Task: estimate the rev-vdW-DF2 result for the reaction Mo(N(CH3)2)* + O* → Mo(CH3NCH2)* + OH* on Mo(111) (remark: this method missed its lab check).
Answer: activation energy E_a (reference: reactants adsorbed separately) 1.06 eV

Task: estimate the rev-vdW-DF2 result for CCHCH2CCCH2CH2CO* + O* → CCHCHCCCH2CH2CO* + OH* on Ir(211) (remark: this method missed its lab check).
Answer: activation energy E_a (reference: reactants adsorbed separately) 1.32 eV

Q: What does optB88-vdW//rev-vdW-DF2 give for the reaction Ru(cymene)* + O* → Ru* + cyclo[C(CH(CH3)2)CHCHC(CH3)(O)CHCH]* on Ru(10-15) (cymene: p-cymene) (remark: the same calculation in rev-vdW-DF2 missed its lab check; only an estimate, as no saddle converged)?
A: The activation energy E_a (reference: reactants adsorbed separately) is 2.92 eV.

Q: What does rev-vdW-DF2 give for the reaction between surface-bound SiN(CH3)2 and H that leaves HN(CH3)2 and Si adsorbed on an IrSi(011) surface terminated by silicon (Miller indices for b < a < c) (remark: this method missed its lab check)?
A: The activation energy E_a (reference: reactants adsorbed separately) is 1.00 eV.

Q: What does rev-vdW-DF2 give for the reaction Al(C2H5)* + H* → Al* + C2H6* on Al-terminated γ-TiAl(110) (remark: this method missed its lab check)?
A: The activation energy E_a (reference: reactants adsorbed separately) is 2.12 eV.

Q: What does RPBE//rev-vdW-DF2 give for Rh(C2H5)F5* + H* → RhF5* + C2H6* on Rh(111) (remark: only an estimate, as no saddle converged)?
A: The activation energy E_a (reference: reactants adsorbed separately) is 1.68 eV.

Task: estimate the r2SCAN+rVV10//rev-vdW-DF2 result for CH2CH* + O* → C2H2* + OH* on Pt(111) (remark: the same calculation in rev-vdW-DF2 missed its lab check).
Answer: activation energy E_a (reference: reactants adsorbed separately) 1.36 eV

Q: What does r2SCAN+rVV10//rev-vdW-DF2 give for Al(N(CH3)2)2* + TiF4* → Al(N(CH3)2)2F* + TiF3* on the Al-terminated Al3Ti(110) surface (remark: the same calculation in rev-vdW-DF2 missed its lab check)?
A: The activation energy E_a (reference: reactants adsorbed separately) is 0.59 eV.

Task: estimate the optB88-vdW//rev-vdW-DF2 result for the reaction HCl* + O* → OH* + Cl* on Co/Si-terminated CoSi2(110) (remark: the same calculation in rev-vdW-DF2 missed its lab check; a lower minimum lies just before the saddle; the top lies below the separated reactants or products).
Answer: activation energy E_a (reference: reactants adsorbed separately) -0.14 eV

Q: What does RPBE//rev-vdW-DF2 give for the reaction Nb(N(CH3)2)2* + H* → Nb(N(CH3)2)* + HN(CH3)2* on Si-terminated NbSi2(10-12)?
A: The activation energy E_a (reference: reactants adsorbed separately) is 1.05 eV.

Q: What does rev-vdW-DF2 give for the surface reaction CH3CH2OH(ads) + N(CH3)2(ads) → HN(CH3)2(ads) + CH3CH2O(ads) on W(110) (remark: this method missed its lab check)?
A: The activation energy E_a (reference: reactants adsorbed separately) is 0.46 eV.

Task: estimate the r2SCAN+rVV10//rev-vdW-DF2 result for the reaction Al(CH3CH(CH2)CH3)3Cl* + CoCl* → Al(CH3CH(CH2)CH3)2Cl* + Co(CH3CH(CH2)CH3)Cl* on Al/Co-terminated CoAl(110) (remark: the same calculation in rev-vdW-DF2 missed its lab check; the energy of spin polarization is rev-vdW-DF2's; the program warned about an electronic state; may be too high, as its change with spin is borrowed; the slab's lower magnetic state isn't used; further bonds break past the saddle).
Answer: activation energy E_a (reference: reactants adsorbed separately) 0.89 eV